We ran r2SCAN+rVV10//rev-vdW-DF2 on CHCCHCCHCHO(ads) → CHCCHCCHCO(ads) + H(ads) on the Ru(0001) surface (remark: the same calculation in rev-vdW-DF2 missed its lab check) and found that its activation energy from the adsorbed reactant is 0.07 eV and its Ea,app (from the gas-phase reactant) is -7.06 eV.
When CH₃NC(ads) → CH₂NC(ads) + H(ads) on the Mo(111) surface is calculated with rev-vdW-DF2 (remark: this method missed its lab check), the activation energy from the adsorbed reactant is 0.69 eV.